Simulation summary

formula	space group	system	theory	result	measured
rhombohedral GaF3	-	-	DFT-r2SCAN	density 4.57 g/cm³; energy above competing phases -1028 meV/atom; cohesive energy 4.27 eV/atom	density 4.47 g/cm³ (trigonal, heated in F2 at 630 C), cohesive energy 4.35 eV per atom (heats of formation)
pekovite (SrSi2B2O8)	-	-	DFT-r2SCAN	density 3.37 g/cm³; energy above competing phases -14 meV/atom; cohesive energy 6.56 eV/atom	-
LiDy6S8	Fm-3m	-	DFT-r2SCAN	density 6.27 g/cm³; energy above competing phases 12 meV/atom; states at Fermi level 0.16 per eV per atom	-
Y2PdSn	Fm-3m	-	r2SCAN+rVV10	density 7.01 g/cm³; energy above competing phases 118 meV/atom; cohesive energy 4.97 eV/atom; states at Fermi level 0.54 per eV per atom	-
CuBe2GaSe4	I-4	-	DFT-r2SCAN	density 5.02 g/cm³; energy above competing phases 18 meV/atom; cohesive energy 3.79 eV/atom	-
gamma-P3N5	Imm2	-	DFT-r2SCAN	density 3.61 g/cm³; energy above competing phases 88 meV/atom; cohesive energy 4.60 eV/atom	density 3.65 g/cm³ (γ)
AlGeSe3	P-31m	-	rev-vdW-DF2	density 4.72 g/cm³; energy above competing phases 11 meV/atom	-
mu-Ta6Fe7	-	-	DFT-r2SCAN	density 13.21 g/cm³; energy above competing phases -4 meV/atom; cohesive energy 6.28 eV/atom; states at Fermi level 0.78 per eV per atom	-
P4S9	P21/m	no spin	r2SCAN+D4	density 1.92 g/cm³	P4S9 (phase not stated): density 2.08 g/cm³
V5Ge3B	P63/mcm	-	DFT-r2SCAN	density 7.01 g/cm³; energy above competing phases 9 meV/atom; cohesive energy 5.08 eV/atom; states at Fermi level 0.46 per eV per atom	-
Sr6Ca7H26	C2/m	-	DFT-r2SCAN	density 2.37 g/cm³; energy above competing phases 130 meV/atom; cohesive energy 2.74 eV/atom	-
Mn12Fe17	Fmm2	-	DFT-r2SCAN	density 7.23 g/cm³; energy above competing phases 168 meV/atom; cohesive energy 3.90 eV/atom; states at Fermi level 0.82 per eV per atom	-